Calculated properties

When Mo3ReS8 (Pm) is calculated with rSCAN, the density of states within about 0.4 eV of the Fermi level is 0.229 states/eV per atom.
When W2Sn2S5Te3 (P3m1) ((0001) in-plane biaxial strain of +0.5%) is calculated with DFT-LDA, the density of states within about 0.4 eV of the Fermi level is 0.239 states/eV per atom.
We ran WC on ZrTa3Nb4N8 (P3m1) (external pressure of 12 GPa) and found that its density of states within about 0.4 eV of the Fermi level is 0.222 states/eV per atom.
When Ti7NiSi8 (Pm) (-1.5% biaxial strain in the (001) plane) is calculated with DFT (PBE), the density of states within about 0.4 eV of the Fermi level is 0.568 states/eV per atom, the energy relative to the unstrained cell is 4.671 meV/atom and the mean in-plane stress, positive in tension is -3.796 GPa.
We ran DFT (PBEsol) on W2Mo5CrN8 (Pm) (-2% uniaxial deformation along [010]) and found that its density of states within about 0.4 eV of the Fermi level is 0.430 states/eV per atom, its energy relative to the unstrained cell is 7.091 meV/atom and its uniaxial stress, positive in tension is -12.00 GPa.
We ran DFT (PBE) on CrMnB4 (Pmmm) (remark: not the ground state) and found that its density of states within about 0.4 eV of the Fermi level is 0.509 states/eV per atom, its spin polarisation near the Fermi level is 23.09 % and its largest spin moment on one atom is 1.846 μB.
When YNi4B (P6/mmm) (+3% uniaxial deformation along [11-20], cell otherwise fixed) is calculated with DFT (PBE), the density of states within about 0.4 eV of the Fermi level is 0.598 states/eV per atom.
When Li2Fe2PAs (P4mm) (AFM stacking of FM (001) layers) is calculated with DFT (PBEsol), the density of states within about 0.4 eV of the Fermi level is 0.545 states/eV per atom and the largest spin moment on one atom is 0.280 μB.
When ScTaGa2 (Pmn21) is calculated with DFT (PBEsol), the density of states within about 0.4 eV of the Fermi level is 0.558 states/eV per atom.
When Nb3SnS8 (P-4m2) is calculated with rev-vdW-DF2 (remark: doubtful), the density of states within about 0.4 eV of the Fermi level is 0.706 states/eV per atom.
When TaNbN2 (P-6) is calculated with r2SCAN+SOC, the density of states within about 0.4 eV of the Fermi level is 0.113 states/eV per atom.
When W2Ti2STe7 (Cm) is calculated with DFT (PBE), the density of states within about 0.4 eV of the Fermi level is 0.711 states/eV per atom.
When Ta6Cr7 (R-3m) (constrained to the W6Cr7 lattice) is calculated with TPSS, the density of states within about 0.4 eV of the Fermi level is 0.864 states/eV per atom.
When CuSeS (Pca21) is calculated with WC, the density of states within about 0.4 eV of the Fermi level is 0.567 states/eV per atom.
We ran vdW-DF-C09 on SnMoS4 (P21/m) ((001) in-plane biaxial strain of -1.5%) and found that its density of states within about 0.4 eV of the Fermi level is 0.243 states/eV per atom.
When NiCu9Al2 (P-3m1) (external pressure of 2.5 GPa) is calculated with rev-vdW-DF2, the density of states within about 0.4 eV of the Fermi level is 0.376 states/eV per atom.